First-principles data

With r2SCAN+rVV10 shifted to the HSE06 gap, we obtain for FrTlBr2 [R-3m] a refractive index for 589 nm light polarised normal to the c axis of 1.94 and a refractive index along the c axis at 589 nm of 1.92.
With r2SCAN shifted to the HSE06 gap+SOC, we obtain for BiAs2S4 [P1] a n(589 nm) at 37° from the b axis of 3.58, a refractive index for 589 nm light polarised at an angle of 13° to the a-axis of 3.96 and a n at 589 nm along the indicatrix axis 27° from the crystallographic c axis of 3.99.
With r2SCAN shifted to the HSE06 gap, we obtain for RbTl2ScF6 [P21/c] an index of refraction for b-polarized light (589 nm) of 1.68, a n at 589 nm along the indicatrix axis 18° from the crystallographic c axis of 1.69 and a refractive index for 589 nm light polarised at an angle of 16° to the a-axis of 1.70.
Calculations on Li4PrEr3Te8 [R-3m] with r2SCAN+rVV10 shifted to the HSE06 gap yield a refractive index for 589 nm light polarised normal to the c axis of 3.28 and a refractive index along the c axis at 589 nm of 3.00.